Ca4GeS5 in I4 was studied in hybrid DFT (HSE06), where its calculated E_gap equals 2.94 eV. CsRbMgI4 in I4mm was studied in GW (G0W0 from HSE06), where its calculated E_gap equals 4.97 eV. The (010) surface of MoIr5 in C2/m (5.8 Å film) was studied in hybrid DFT (HSE06), where its calculated E_gap equals 0.00 eV. RbCaF3 in P4/mbm was studied in hybrid DFT (HSE06), where its calculated E_gap equals 8.64 eV. In experiments on RbCaF3 (perovskite, Pm-3m), the band gap is 10.8 eV (impurity luminescence excitation spectrum). Within hybrid DFT (HSE06), TiAu8 in I4/mmm is found to have a calculated E_gap of 0.00 eV. Within hybrid DFT (HSE06), In3LaY2Ga3 in Amm2 is found to have a calculated E_gap of 0.00 eV. Within DFT (PBEsol), a (110) slab of Al2CS in I-42d (8.9-Å-thick slab) is found to have a calculated E_gap of 0.97 eV. Within HSE06+D3, a sheet of MgSb2F8 in C2/m (2 layers) is found to have a calculated E_gap of 6.35 eV. Within DFT (PBEsol), the (101) surface of Li4SSe in P4/mmm (16.7 Å film) is found to have a calculated E_gap of 3.03 eV. Within DFT (r2SCAN), Ba2AuSb in Fm-3m is found to have a calculated E_gap of 0.91 eV. Sb4SiS8 in F-43m was studied in DFT (r2SCAN), where its calculated E_gap equals 1.21 eV. Fe2NiGa in I4/mmm was studied in hybrid DFT (HSE06), where its calculated E_gap equals 0.00 eV.